Simulation summary

Within vdW-DF-cx, GaAl4P2As3 (Imm2) is found to have a calculated band gap of 1.37 eV.
Cs3RbAu2HCl (Pm) was studied in HSE06, where its calculated band gap equals 2.93 eV.
Rb2CaBr2I2 (I4/mmm) was studied in DD-r²SCANH+SOC, where its calculated band gap equals 6.23 eV.
Within PBEsol0, beta-germanium(II) telluride is found to have a calculated band gap of 0.92 eV. When GeTe (R3m) is measured, the optical gap is 0.8 eV (crystalline, approximate absorption edge, probably Burstein-shifted above the true gap).
ordered Ge0.5Si2.5C (Amm2) was studied in PBEsol, where its calculated band gap equals 0.00 eV.
Within optB88-vdW, LaBiIn2O6 (Imm2) is found to have a calculated band gap of 2.60 eV.
Within HISS, Rb2HfBr4I2 (C2/m) (under uniaxial strain of +1.2% in the [010] direction) is found to have a calculated band gap of 4.30 eV.
Within PBEsol, ordered PbS0.8Te0.2 (P3m1) is found to have a calculated band gap of 0.68 eV.
ZrPtNi4 (F-43m) (at 5 gigapascals) was studied in HSE03, where its calculated band gap equals 0.00 eV.
Within CAM-B3LYP, AlBAs2 (R3m) (under uniaxial strain of -1% in the [1-100] direction) (remark: doubtful: the step to a band edge, which was taken from another method's bands, may not hold here) is found to have a calculated band gap of 3.97 eV.
Within HISS, SnWMoSe6 (Cm) is found to have a calculated band gap of 0.65 eV.
Hf2TiSe3S3 (P1) was studied in HSE06+D3(BJ), where its calculated band gap equals 0.72 eV.